Q: What does HSE06 give for the SrCu3(11-20) surface (R-3m, No. 166) (t_film = 4.2 Å)?
A: The computed band gap is 0.00 eV.

Task: estimate the HSE06 result for a neutral Bi vacancy in FeBiO4 (Cmmm) (24-atom cell).
Answer: density of states within about 0.4 eV of the Fermi level 0.117 states/eV per atom, spin polarisation near the Fermi level 35.52 %, net spin moment of the cell 15 μB and largest spin moment on one atom 3.536 μB

Task: estimate the r²SCAN result for CsAg2Br2Cl (Ama2, No. 40).
Answer: hole mass (harmonic mean over directions) 1.516 m_e and energy of mixing from CsAg2Br3 and CsAg2Cl3 in the Cmcm structure 1.243 meV/atom

Task: estimate the PBEsol result for the Sr2ZnGeN(010) surface (P21/m, No. 11) (t_film = 9.4 Å).
Answer: density of states within about 0.2 eV of the Fermi level 0.706 states/eV per atom

Task: estimate the HSE06 result for a substitutional Cu impurity at the Co site (Cu_Co) (next to 4 B, 2 Co and 9 Fe) in Fe3Co4NiB4 (Amm2, No. 38) (1 of 12 replaced).
Answer: density of states within about 0.4 eV of the Fermi level 0.245 states/eV per atom, spin polarisation near the Fermi level -6.87 %, net spin moment of the cell 45.02 μB and largest spin moment on one atom 3.053 μB

Q: What does optB86b-vdW give for In substituting for Sn in Tl2Sn2S3 (C2/c) (1 in 8)?
A: The net spin moment of the cell is 1.001 μB and the largest spin moment on one atom is 0.218 μB.

Q: What does r²SCAN give for Zr3Ta2C5 (C2/m)?
A: The formation energy is -0.98 eV per atom.

Task: estimate the SOGGA result for the ScRhCuSi2(100) surface (I-4m2, No. 119) (t_film = 3.8 Å).
Answer: density of states within about 0.2 eV of the Fermi level 0.625 states/eV per atom